Computed values

compound; space group; method; remark; result
Mn1 N6 P2 Pa1; #15; r2SCAN meta-GGA; -; mean combined spin moment of each Mn atom and the polarization it induces 3.91 μ_B
Hf1 Mo1 O4; #141; r²SCAN+U; -; mean combined spin moment of each Mo atom and the polarization it induces 2 μ_B
orthorhombic LaFeO3; Pnma; r2SCAN meta-GGA; -; mean combined spin moment of each Fe atom and the polarization it induces 4.7 μ_B
Cd4 Co1 Po5; #82; r2SCAN meta-GGA; -; mean combined spin moment of each Co atom and the polarization it induces 2.91 μ_B
Br8 Ca3 V1; #166; r²SCAN+U+rVV10; -; mean combined spin moment of each V atom and the polarization it induces 3 μ_B
Cl4 Cr1 Li1; #74; r²SCAN+U; -; mean combined spin moment of each Cr atom and the polarization it induces 3 μ_B
Mn1 Sc1 Si2 Zr1; #12; r2SCAN meta-GGA; -; mean combined spin moment of each Mn atom and the polarization it induces 2.85 μ_B
Mg2MnAsO6; P1; r²SCAN+U; -; mean combined spin moment of each Mn atom and the polarization it induces 4 μ_B
Br6 K2 Li1 V1; #12; r²SCAN+U+rVV10; -; mean combined spin moment of each V atom and the polarization it induces 2 μ_B
Rh1 V1; #65; r2SCAN meta-GGA; With all its spins parallel, the crystal lies 3.9 meV per spin above this order in r2SCAN, which is far less than in the model. So its spins don't follow the model, and none of these values can be relied on; mean combined spin moment of each V atom and the polarization it induces 0.44 μ_B
Cr3MnAl2; P4mm; r2SCAN meta-GGA; -; mean combined spin moment of each Mn atom and the polarization it induces 3.22 μ_B
Ra2AgF6; Cmce; r2SCAN meta-GGA; -; mean combined spin moment of each Ag atom and the polarization it induces 1 μ_B
Al1 La3 Mn1 Se7; #173; r2SCAN meta-GGA; -; mean combined spin moment of each Mn atom and the polarization it induces 4.93 μ_B
La2 Nb2 O5 Se2; #139; r2SCAN meta-GGA; -; mean combined spin moment of each Nb atom and the polarization it induces 0.72 μ_B
Ba1 F7 Fe1 Zn1; #14; r²SCAN+U; -; mean combined spin moment of each Fe atom and the polarization it induces 5 μ_B
Ca1 Mn1 O6 Sr1 W1; #216; r²SCAN+U; -; mean combined spin moment of each Mn atom and the polarization it induces 5 μ_B